First-principles data

At the HSE06 hybrid DFT level, Ga on Al's site next to interstitial N in wurtzite AlN [P63mc] (charge +1, spin 1, about Cs symmetry, nucleus: Al with 4 N at 1.86 to 1.90 Å, 5.28 Å from the atom with the most spin, mean of 2 alike) shows a ²⁷Al quadrupolar coupling constant of -2.67 MHz, an EFG asymmetry parameter η of 0.88, a Voronoi spin population of the atom of 0.004 electrons, a s-orbital spin population in the atom's PAW sphere of 0.001 electrons and a p-orbital spin population in the atom's PAW sphere of 0.002 electrons. At the DD-PBE0 on HSE06 geometries level, the Ta_i defect in alpha-Al2O3 (charge +2, spin 1/2, about Ci symmetry, nucleus: Al with 6 O at 1.80 to 2.01 Å, 2.9 Å from the atom with the most spin, mean of 2 alike) (remark: this charge is never the stable one; the sign means little, as η is near 1) shows a ²⁷Al quadrupolar coupling constant of -3.34 MHz. According to r²SCAN on HSE06 geometries, Al on Si's site next to Al on Si's site in Si2N2O [Cmc21] (charge +1, spin 3/2, about C1 symmetry, nucleus: Al with 1 O at 1.68 Å and 3 N at 1.80 to 1.90 Å, part of the defect, 1.86 Å from the atom with the most spin) (remark: the sign means little, as η is near 1) has a ²⁷Al quadrupolar coupling constant of -9.60 MHz.